Calculated properties

| crystal | space group | system | method | remark | principal value of A(⁶⁹Ga) closest to zero [MHz] | middle principal value of A(⁶⁹Ga) by magnitude [MHz] | principal value of A(⁶⁹Ga) with the greatest magnitude [MHz] |
|---|---|---|---|---|---|---|---|
| wurtzite GaN | - | interstitial hydrogen atom paired with a substitutional manganese impurity at the gallium site (Hᵢ–Mn(Ga)), charge +1, spin 2, about Cs symmetry, nucleus: Ga with 4 N at 1.93 to 1.95 Å, 3.32 Å from the atom with the most spin, mean of 2 alike | HSE06 | the isotropic part lacks core polarization | 16.4 | 16.9 | 20.4 |
| β-Ga2O3 | C2/m | Al on Ga's site next to Ca on Ga's site, charge 0, spin 1/2, on the Ga site with 6 O at a mean 2.00 Å and the Ga site with 6 O at a mean 2.00 Å, about C1 symmetry, nucleus: Ga with 4 O at 1.79 to 1.88 Å, 3.37 Å from the atom with the most spin | HSE06 | the isotropic part lacks core polarization | -5.99 | -7.21 | -7.64 |